At the PET-OMAD-S (machine-learned potential) level, ordered BeS0.5Se0.5 (space group I-42d, tetragonal) shows a lowest optical phonon at the zone centre (negative if imaginary) of 154.3 cm⁻¹.
According to r2SCAN, Lu3NbO7 (space group Pnma) has a lowest optical phonon at the zone centre (negative if imaginary) of 37.21 cm⁻¹, a mean electronic relative permittivity of 4.517 and a long-wavelength refractive index (mean over directions) of 2.125.
At the PET-OMat-S (machine-learned potential) level, InMn2Rh3 (space group P4/mmm, tetragonal) shows a lowest optical phonon at the zone centre (negative if imaginary) of 98.91 cm⁻¹.
At the PET-MAD-S 1.6 (machine-learned potential) level, Cs3RhF6 (space group R-3, rhombohedral) shows a lowest optical phonon at the zone centre (negative if imaginary) of 51.26 cm⁻¹.
At the SevenNet-l3i5 (machine-learned potential) level, Ni2Pd2In5Bi (space group P3m1, trigonal) shows a lowest optical phonon at the zone centre (negative if imaginary) of 33.43 cm⁻¹.
According to HSE06, NbRu5NiAl5 (space group I-4m2, tetragonal) has a lowest optical phonon at the zone centre (negative if imaginary) of 125.8 cm⁻¹.
At the PET-OMat-S (machine-learned potential) level, In2BiSe (space group P4/mmm, tetragonal) shows a lowest optical phonon at the zone centre (negative if imaginary) of -49.56 cm⁻¹.
At the MACE-MPA-0 (machine-learned potential) level, SrGaP2O8 (space group C2/m, monoclinic) shows a lowest optical phonon at the zone centre (negative if imaginary) of -49.41 cm⁻¹.
At the PBEsol level, ZrNiAuSi2 (space group I-4m2, tetragonal) shows a lowest optical phonon at the zone centre (negative if imaginary) of 76.11 cm⁻¹.
At the MACE-MPA-0 (machine-learned potential) level, Zr2MnNi2 (space group Immm, orthorhombic) shows a lowest optical phonon at the zone centre (negative if imaginary) of 127.4 cm⁻¹.
At the PET-OMat-S (machine-learned potential) level, FePd2Ni5 (space group I4/mmm, tetragonal) shows a lowest optical phonon at the zone centre (negative if imaginary) of 120.5 cm⁻¹.
At the PET-OMAD-S (machine-learned potential) level, ordered In0.25Ga0.75P0.25As0.5Sb0.25 (space group P1, triclinic) shows a lowest optical phonon at the zone centre (negative if imaginary) of 60.21 cm⁻¹.
At the SevenNet-0 (machine-learned potential) level, Nb2Cr3 (space group I4/mmm) shows a lowest optical phonon at the zone centre (negative if imaginary) of 38.19 cm⁻¹.
At the rVV10 level, CH3SiNO (space group Pnma, orthorhombic) (at 4 GPa) shows a lowest optical phonon at the zone centre (negative if imaginary) of 73.52 cm⁻¹.
According to PBEsol, ThFe2Si2 (space group I4/mmm) has a lowest optical phonon at the zone centre (negative if imaginary) of 134.0 cm⁻¹.
At the PET-OMat-S (machine-learned potential) level, HfZr2N (space group Cmc2_1, orthorhombic) shows a lowest optical phonon at the zone centre (negative if imaginary) of 73.42 cm⁻¹.
At the r2SCAN level, NiSi2 (space group Fm-3m) (+0.75% biaxial strain in the (001) plane) shows a lowest optical phonon at the zone centre (negative if imaginary) of 314.7 cm⁻¹.
At the MACE-MPA-0 (machine-learned potential) level, Fe2InSi (space group P4/mmm, tetragonal) shows a lowest optical phonon at the zone centre (negative if imaginary) of 85.94 cm⁻¹.
At the PET-OMAD-S (machine-learned potential) level, LuY5Bi6 (space group C2/m, monoclinic) shows a lowest optical phonon at the zone centre (negative if imaginary) of 27.16 cm⁻¹.
According to PET-MAD-S 1.6 (machine-learned potential), Nb3C2 (space group P4/mbm, tetragonal) has a lowest optical phonon at the zone centre (negative if imaginary) of 114.0 cm⁻¹.
At the r2SCAN+D3(BJ) level, C4H7I2NS2 (space group Cc) shows a lowest optical phonon at the zone centre (negative if imaginary) of 31.70 cm⁻¹.
According to r2SCAN, AgZn2InSe4 (space group Pm, monoclinic) has a lowest optical phonon at the zone centre (negative if imaginary) of 11.29 cm⁻¹.
According to SevenNet-l3i5 (machine-learned potential), Ba3Ga4Pb2 (space group C2/m, monoclinic) has a lowest optical phonon at the zone centre (negative if imaginary) of 31.50 cm⁻¹.
According to PBEsol, NaTlGeF6 (space group F-43m, cubic) has a lowest optical phonon at the zone centre (negative if imaginary) of 65.92 cm⁻¹, a mean electronic relative permittivity of 2.344, a long-wavelength refractive index (mean over directions) of 1.531 and a birefringence (extraordinary less ordinary index) of 0.000.
According to MACE-MPA-0 (machine-learned potential), ScNb2O6 (space group P21) has a lowest optical phonon at the zone centre (negative if imaginary) of 10.31 cm⁻¹.
At the PBEsol level, Lu2GeSe (space group R-3m, rhombohedral) shows a lowest optical phonon at the zone centre (negative if imaginary) of 96.09 cm⁻¹.
At the PET-OMat-S (machine-learned potential) level, Mg6Cd2Zn4Te3Se9 (space group Pm, monoclinic) shows a lowest optical phonon at the zone centre (negative if imaginary) of 22.98 cm⁻¹.
According to GFN1-xTB (tight binding), TiPt2S2Se4 (space group P-3m1) (remark: doubtful: it relaxed to a cell whose proportions differ from the given one's by over 8%) has a lowest optical phonon at the zone centre (negative if imaginary) of -47.30 cm⁻¹.
At the PBEsol level, alpha-Y2Si2O7 (space group P-1) (+0.5% uniaxial strain along [001]) shows a lowest optical phonon at the zone centre (negative if imaginary) of 51.12 cm⁻¹, a mean electronic relative permittivity of 3.554 and a long-wavelength refractive index (mean over directions) of 1.885. As measured, unstrained Y2Si2O7 (phase not stated) has a refractive index of 1.744 (at 589 nm, greatest principal value).
According to rev-vdW-DF2, SnZnTe2 (space group P3m1, trigonal) has a lowest optical phonon at the zone centre (negative if imaginary) of 20.96 cm⁻¹.
According to PET-OMat-S (machine-learned potential), Ti3Nb3C4 (space group P3m1, trigonal) has a lowest optical phonon at the zone centre (negative if imaginary) of -50.43 cm⁻¹.
According to MACE-MPA-0 (machine-learned potential), PbGe3S2Te2 (space group R-3m, rhombohedral) has a lowest optical phonon at the zone centre (negative if imaginary) of -68.04 cm⁻¹.